NaBeSb [P63/mmc, hexagonal] / r2SCAN / min. optical phonon freq. at Γ (imag. as negative): 49.77 cm⁻¹
zinc-blende InP [F-43m], +1.6% uniaxial strain along [001] / GFN1-xTB (tight binding) / min. optical phonon freq. at Γ (imag. as negative): 330.1 cm⁻¹
Sr2N [R-3m], +1.6% uniaxial strain along [0001] / WC / min. optical phonon freq. at Γ (imag. as negative): 106.8 cm⁻¹
Ba2InNbO6 [P4/mmm, tetragonal], +3% (001) biaxial strain / SevenNet-l3i5 (machine-learned potential) / min. optical phonon freq. at Γ (imag. as negative): -308.9 cm⁻¹
Al4P2AsSb [P-42m, tetragonal], under uniaxial strain of -3.6% in the [110] direction, other dimensions fixed / PBE / min. optical phonon freq. at Γ (imag. as negative): 81.40 cm⁻¹
ordered Sn0.5Ge0.5F4 [C2/m, monoclinic] / PBE+D3(BJ) / min. optical phonon freq. at Γ (imag. as negative): -191.4 cm⁻¹
Sc2In2AlN5 [R3m, rhombohedral] / MACE-MPA-0 (machine-learned potential) / min. optical phonon freq. at Γ (imag. as negative): 84.72 cm⁻¹
Nb2WRuO8 [Cmm2, orthorhombic] / PET-OMat-S (machine-learned potential) / min. optical phonon freq. at Γ (imag. as negative): 114.2 cm⁻¹
LaH3 [Fm-3m, cubic], +1% [110] uniaxial strain / revPBE / min. optical phonon freq. at Γ (imag. as negative): 248.4 cm⁻¹
TaW [Cmmm, orthorhombic], +2.4% (001) biaxial strain / PET-OMat-S (machine-learned potential) / min. optical phonon freq. at Γ (imag. as negative): 136.5 cm⁻¹
BaTiO3 [Amm2], -1.5% uniaxial strain along [001] / PBEsol / min. optical phonon freq. at Γ (imag. as negative): -144.9 cm⁻¹ / one-third of the trace of the high-frequency dielectric tensor: 6.219 / static refractive index n(0) averaged over directions: 2.494 [experiment: unstrained BaTiO3 (P4mm): electronic permittivity = 5.76 (square of refractive index); unstrained BaTiO3 (orthorhombic, Amm2): refractive index = 2.395 (at 589 nm, least principal value)]
Sc4YN5 [C2/m, monoclinic] / SevenNet-l3i5+D3(BJ) (machine-learned potential) / min. optical phonon freq. at Γ (imag. as negative): 175.6 cm⁻¹
SeSi3O8 [C2, monoclinic] / MACE-MPA-0 (machine-learned potential) / min. optical phonon freq. at Γ (imag. as negative): 30.70 cm⁻¹
1T-PtSe2 / vdW-DF-C09 / min. optical phonon freq. at Γ (imag. as negative): 166.2 cm⁻¹
zinc-blende BP [F-43m, cubic], +2.4% (110) biaxial strain / PBEsol / min. optical phonon freq. at Γ (imag. as negative): 759.8 cm⁻¹ / one-third of the trace of the high-frequency dielectric tensor: 9.389 / static refractive index n(0) averaged over directions: 3.064 [experiment: unstrained BP (F-43m): refractive index = 3 (at 632.8 nm, 298 K, Brewster angle); unstrained BP (zinc-blende, F-43m): electronic permittivity = 8.2]
RuNiAl2 [P4/mmm] / PBE / min. optical phonon freq. at Γ (imag. as negative): 158.2 cm⁻¹
TiMo2SnTe8 [C2/m, monoclinic] / SevenNet-0 (machine-learned potential) / min. optical phonon freq. at Γ (imag. as negative): -67.28 cm⁻¹
Fe7IrMnNi5 [P4mm, tetragonal] / MACE-MPA-0 (machine-learned potential) / min. optical phonon freq. at Γ (imag. as negative): 42.92 cm⁻¹
SnS2, nanosheet, +2% uniaxial strain along the shortest lattice vector / PBE / min. optical phonon freq. at Γ (imag. as negative): 182.2 cm⁻¹
HfSSe [P3m1, trigonal], +1.5% equibiaxial strain in (0001), other strain components zero / vdW-DF / min. optical phonon freq. at Γ (imag. as negative): 89.19 cm⁻¹
KAgBr2 [P-3m1, trigonal], -1.5% (0001) biaxial strain / PBEsol / min. optical phonon freq. at Γ (imag. as negative): 65.78 cm⁻¹ / one-third of the trace of the high-frequency dielectric tensor: 3.900 / static refractive index n(0) averaged over directions: 1.975 / ne − no: -0.086
HfNb5 [P2/m, monoclinic] / PET-OMat-S (machine-learned potential) / min. optical phonon freq. at Γ (imag. as negative): 55.85 cm⁻¹
Al4PAs2Sb [P3m1, trigonal] / PBEsol / min. optical phonon freq. at Γ (imag. as negative): 44.59 cm⁻¹
Si3C [P-4m2, tetragonal], +3.6% equibiaxial strain in (001), other strain components zero / PBEsol / min. optical phonon freq. at Γ (imag. as negative): 190.8 cm⁻¹